Computed values

- GdNbO4 in I41/amd: PBEsol+SOC maximum local spin moment 6.746 Bohr magnetons, magnitude of the largest atomic orbital magnetic moment 0.015 Bohr magnetons
- Ti-W compound TiW4 in P-1: OFR2 electronic DOS in a window of about ±0.4 eV centered on the Fermi energy 0.635 states/eV per atom
- K2CaPbO4 in P2/m: GW (G₀W₀@r2SCAN) computed E_gap 2.78 eV
- In4GaP3Sb2 in R3m, under 2 GPa pressure: r2SCAN (remark: without LO-TO splitting) highest phonon wavenumber at q = 0 (without LO–TO splitting) 334 cm⁻¹